DFT results

Formula, System, Theory, Remark, Ga-69 isotropic HFCC [MHz], "Principal hyperfine parameter A_ii(⁶⁹Ga), smallest by absolute value [MHz]", Intermediate-magnitude principal component of the gallium-69 hyperfine interaction [MHz], Largest-magnitude principal value of the ⁶⁹Ga hyperfine tensor [MHz]
low-density amorphous InGaZnO₄ (4.75 g/cm³), "Ga atom (neighbours O at 1.82, 1.83, 1.85 and 1.88 Å; nearest metal Ga at 2.85 Å; 4.77 Å from the defect) at an O vacancy holding one H (charge 0; as H on metal; the missing O was bonded to 2 In and 1 Ga; nearest metals Ga at 1.7 Å, In at 2.7 Å, Zn at 3.3 Å, Ga at 3.3 Å and In at 3.4 Å)", r²SCAN, not checked against measurements; a learned potential made the glass; this method's Ga and In couplings were 30 to 70% too small in two measured radicals; the isotropic part lacks core polarization, 49.5, 47.2, 47.6, 53.6
Ga₂O₃ with an amorphous structure, "Ga atom (neighbours O at 1.85, 1.90, 1.98 and 2.24 Å; nearest metal Ga at 3.00 Å; 1.95 Å from the defect) with the most spin in its sphere at an O vacancy (charge +1; the missing O was bonded to 3 Ga; nearest metals Ga at 1.7 Å, Ga at 2.0 Å, Ga at 2.3 Å, Ga at 3.3 Å and Ga at 3.3 Å)", HSE06 on r²SCAN geometries, not checked against measurements; a learned potential made the glass; this method's Ga and In couplings were 30 to 70% too small in two measured radicals; the isotropic part lacks core polarization; this form is never the stable one in HSE06, 1604, 1542, 1544, 1726
amorphous Ga-Zn mixed oxide with a molar Ga-to-Zn ratio of 5:1, "Ga atom (neighbours O at 1.83, 1.92 and 1.96 Å; H at 2.19 Å; nearest metal Ga at 2.87 Å; 1.34 Å from the defect) with the most spin in its sphere at an O vacancy holding one H (charge 0; as H on metal; the missing O was bonded to 3 Ga; nearest metals Ga at 1.3 Å, Ga at 1.7 Å, Ga at 2.8 Å, Ga at 3.3 Å and Ga at 3.5 Å)", HSE06 on r²SCAN geometries, not checked against measurements; a learned potential made the glass; this method's Ga and In couplings were 30 to 70% too small in two measured radicals; the isotropic part lacks core polarization; this form is never the stable one in HSE06, 1761, 1708, 1713, 1862